First-principles data

At the r²SCAN level, LiRh3 in No. 44 (remark: not checked against measurements) shows a S_F, summed over both spins of 46.9 Å⁻², a Fermi velocity averaged over the Fermi surface of 5.81 ×10⁵ m/s and a Fermi-level DOS per atom of 0.801 states/(eV atom). At the r2SCAN with spin–orbit coupling level, Pt2Si2Y in No. 139 (remark: not checked against measurements; the lattice has imaginary phonons at 295 K in one or more functionals) shows a S_F, summed over both spins of 25.1 Å⁻², a Fermi velocity averaged over the Fermi surface of 5.94 ×10⁵ m/s and a Fermi-level DOS per atom of 0.514 states/(eV atom). At the LAK level, D1a Ni4W (remark: not checked against measurements) shows a S_F, summed over both spins of 24.7 Å⁻², a Fermi velocity averaged over the Fermi surface of 2.76 ×10⁵ m/s and a Fermi-level DOS per atom of 0.844 states/(eV atom). According to HSE06, Au2InLu2 in No. 127 (remark: not checked against measurements; the lattice has imaginary phonons at 295 K in one or more functionals) has a S_F, summed over both spins of 18.7 Å⁻², a Fermi velocity averaged over the Fermi surface of 7.09 ×10⁵ m/s and a Fermi-level DOS per atom of 0.421 states/(eV atom).